| Crystal | Case | Functional | Remark | Result |
|---|---|---|---|---|
| otherwise H-saturated Si(110) surface | band of the Si-H stretch of SiH bonded to Ge and two Si (one mode per cell) at the reacting site after the step Cl* + H* → HCl(g) (at two bonded surface atoms (Ge-Cl and Ge-H)), lateral cell size 1.3 nm² | GGA-PBEsol | the product may have lower forms | mean length of the stretching bonds 1.513 Å |
| SiO2 (amorphous, surface OH: 4.1 nm⁻²) | band of the antisymmetric C-H stretch of CH3 bonded to C (2 modes per cell) at the reacting site after the step O-H* + Si(nPr)Cl3 → O-Si(nPr)Cl2* + HCl, lateral cell size 1.5 nm² | r2SCAN+rVV10 | one small patch, and a learned potential made the glass; the product may have lower forms | mean length of the stretching bonds 1.093 Å; Cartesian force constant between the bond's two atoms (along the bond) 29.9 eV/Å² |